Formula, Space group, Functional, G_H [GPa], E_Hill [GPa], c11 [GPa], c12 [GPa], c13 [GPa], c33 [GPa]
Ti3NbRu2, "P4/mmm, no. 123", PET-OMat-S (machine-learned potential), 74.25, 195.0, 304.9, 128.9, 115.7, 244.3